First-principles data

Ga migration along the Si⁰–Si²⁺–O path at a rough Si(001)/SiO₂ interface (entry 27, Si–Si bond length 2.45 Å, Si–O–Si bond angle 142°) by PET-MAD (a learned potential) → formation energy referenced to the atom in crystalline Si 3.07 eV, migration energy 0.115 eV
oxygen on a monolayer of Ru on Re(0001) at +1.5% strain by r2SCAN (VASP, four layers) → adsorption energy of oxygen at a coverage of 1/4 ML -3.20 eV, Φ(1/4 ML) − Φ(clean) 0.50 eV, O–surface stretching frequency at 1/4 ML 473 1/cm
O/Rh(111) system after a total O₂ exposure of 300 L at T = 600 K by kinetic Monte Carlo on PET-MAD (a learned potential) → oxygen coverage 0.71 ML
O/Ir(111) by r2SCAN (VASP, four layers) → adsorption energy of oxygen at a coverage of 1/4 ML -1.69 eV, differential Ead of O (θ from 1/4 to 1/2 ML) -1.41 eV, differential adsorption energy of oxygen on going from 1/2 to 1 monolayer -0.406 eV, Φ(1/4 ML) − Φ(clean) 0.21 eV
Σ3(112) grain boundary in tungsten with carbon segregated to interstitial site 1, in a 2-fold cell by LDA (CP2K, unrelaxed, minimal basis) → RA 0.4667 fΩ m²
Σ13(320) iridium grain boundary with silicon replacing the host atom at the large-volume site by PET-MAD (a learned potential) → mean segregation energy ΔE_seg per point defect -0.446 eV, excess volume ΔV/A 0.904 Å
B_Si point defect with 2 Ti, 3 Ge and 1 Si neighbours in amorphous Ti₀.₃₃(Si,Ge)0.67 at its contact with the Si₀.₅Ge₀.₅ substrate (site 2 of sample 3) by r2SCAN (VASP, relaxed) → E_seg (bulk → site) -0.253 eV, ΔΦBn 0.134 eV, dopant-induced volume change -9.35 Å^3
substitutional Sb on Si site 4 (1 Ni, 2 Ge and 2 Si neighbors) in plane 2 of the amorphous Ni₀.₅₀(Si,Ge)0.50/Si₀.₅Ge₀.₅ interface (sample 4) by a tunnelling model on r2SCAN (VASP, relaxed) → log₁₀ of contact resistivity ρc in Ω-cm² -9.13
Mo Σ3(111) grain boundary with S substituted at the tight site by r2SCAN (CP2K, on a learned potential's structure) → RA 1.271 fΩ m²
atom of antimony inserted among 2 Ti and 8 Si neighbours in a void of the amorphous Ti₀.₅₀Si₀.₅₀ contact film on Si (sample no. 4, site no. 1) by r2SCAN (VASP, relaxed, spin orbit: False) → E_seg (bulk → site) 0.412 eV, ΔΦBn 0.0492 eV, dopant-induced volume change 12.5 Å^3
C_Si in the film at the a-Ni₀.₅₀Si₀.₅₀/Si interface (sample 3, site 2, neighbors: 3 Ni, 2 Si) by r2SCAN (VASP, relaxed, force limit: 0.015) → E_seg (bulk → site) 0.228 eV, ΔΦBn -0.115 eV, dopant-induced volume change -8.85 Å^3
substitutional As on Si site 1 of plane 2, with 4 Si nearest neighbors, in sample 3 of an amorphous Ni₀.₅₀Si₀.₅₀ contact to Si by a tunnelling model on HSE06 with spin–orbit coupling → log₁₀ of contact resistivity ρc in Ω-cm² -9.22
substitutional B on Si site 1 of plane 3, with 4 Si nearest neighbors, in sample 14 of an amorphous Ti₀.₅₀Si₀.₅₀ contact to Si by a tunnelling model on r2SCAN (VASP, relaxed) → log₁₀ of contact resistivity ρc in Ω-cm² -9.15
Be hopping along Si³⁺-O-Si³⁺ at a Si(111)/SiO2 interface, model E (across 1: Si-O-Si 114°) at -1.5% strain by r2SCAN (CP2K, relaxed) → formation energy referenced to the atom in crystalline Si -0.26 eV, migration energy 1.07 eV
oxygen on Ru(0001) at +0.8% strain by PET-MAD (a learned potential) → adsorption energy of oxygen at a coverage of 1/4 ML -3.71 eV, differential Ead of O (θ from 1/4 to 1/2 ML) -3.42 eV, differential adsorption energy of oxygen on going from 1/2 to 1 monolayer -2.45 eV, O–surface stretching frequency at 1/4 ML 505 1/cm
Ru (101̄1) GB with interstitial C (site 1, 2× supercell) by LDA (SIESTA, unrelaxed, minimal basis) → RA 0.3663 fΩ m²
substitutional B on Si site 1 of plane 4, with 4 Si nearest neighbors, in sample 3 of an amorphous Co₀.₅₀Si₀.₅₀ contact to Si by a tunnelling model on HSE06 with spin–orbit coupling → log₁₀ of contact resistivity ρc in Ω-cm² -9.40
O₂ on (0001)-oriented zirconium with an oxygen adlayer of 1/2 monolayer by PET-MAD (a learned potential, free layers: 2, layers: 4) → O₂ dissociation barrier 0.00 eV, reaction energy for dissociative O₂ adsorption -13.5 eV
Rh Σ5(310) GB with S and H interstitials at sites 1 and 2, respectively by LDA (CP2K, on a learned potential's structure) → RA 0.7019 fΩ m²
Ga-doped a-Ti₀.₅₀(Si,Ge)0.50/Si₀.₅Ge₀.₅ contact sample 7 (dopant on Si site 1, plane 1, coordination: 2 Ge + 2 Si) by PET-MAD (a learned potential, unrelaxed) → E_seg (bulk → site) -0.0268 eV
substitutional B on Si site 2 of plane 3, with 4 Si nearest neighbors, in sample 1 of an amorphous Ni₀.₅₀Si₀.₅₀ contact to Si by HSE06 with spin–orbit coupling → E_seg (bulk → site) -0.543 eV, ΔΦBn 0.398 eV
S-doped a-Ti₀.₅₀(Si,Ge)0.50/Si₀.₅Ge₀.₅ contact sample 10 (dopant on Si site 1, plane 2, coordination: 3 Ge + 1 Si) by r2SCAN (our DFT code, unrelaxed) → E_seg (bulk → site) -1.33 eV, ΔΦBn -0.308 eV
2-fold supercell of the Σ5(310) GB in Mo containing C at interstitial position 1 by PET-MAD (a learned potential) → mean segregation energy ΔE_seg per point defect -2.30 eV, excess volume ΔV/A 0.315 Å
Si jump Si²⁺ → O → C with carbon in place of Si³⁺ in Si(110)/SiO₂ interface model D (across no. 12, Si-O-Si bond angle of 134°, strain ε = +4.0%) by PET-MAD (a learned potential) → formation energy referenced to the atom in crystalline Si 1.56 eV, reaction energy of the hop -1.26 eV